First-principles data

Calculations on a (112) slab of BaHgSe2 (I4/mcm) with the study of adsorption in HSE06+D4 (starting from r²SCAN+rVV10's structures) yield an O* adsorption energy ΔE_ads (hybrid DFT, HSE06+D4) of 1.69 eV, a S* adsorption energy ΔE_ads (hybrid DFT, HSE06+D4) of 0.45 eV and a HSE06+D4 adsorption energy difference (O minus S) of 1.24 eV.

Calculations on a (110) slab of Ba4InAs3Te (Cmmm) with the study of adsorption in HSE06+D4 (starting from r²SCAN+rVV10's structures) yield an O* adsorption energy ΔE_ads (hybrid DFT, HSE06+D4) of -0.07 eV, a S* adsorption energy ΔE_ads (hybrid DFT, HSE06+D4) of -1.33 eV and a HSE06+D4 adsorption energy difference (O minus S) of 1.27 eV.

With the study of adsorption in HSE06+D4 (starting from r²SCAN+rVV10's structures), we obtain for a (010) slab of Zn2SnGeN4 (Pmn21) an O* adsorption energy ΔE_ads (hybrid DFT, HSE06+D4) of 2.61 eV, a S* adsorption energy ΔE_ads (hybrid DFT, HSE06+D4) of 0.10 eV and a HSE06+D4 adsorption energy difference (O minus S) of 2.51 eV.

With the study of adsorption in HSE06+D4 (starting from r²SCAN+rVV10's structures), we obtain for a (100) slab of Sr3AlN3 (P21/c) an O* adsorption energy ΔE_ads (hybrid DFT, HSE06+D4) of 0.24 eV, a S* adsorption energy ΔE_ads (hybrid DFT, HSE06+D4) of -2.55 eV and a HSE06+D4 adsorption energy difference (O minus S) of 2.78 eV.